Calculated properties

[DFT (r2SCAN)] an O vacancy near the interface of SiO2 on Si(001) (model 3), 5.6 Å into the amorphous SiO2 from interface 1, at a site bonded to 2 Si (remark: one site in one model; one charge is only metastable; not converged with the cell's size; the same calculation in HSE06 missed its lab check): Et − Ev (+2/+1), Si = -0.23 eV, Et − Ev (+1/0), Si = -1.95 eV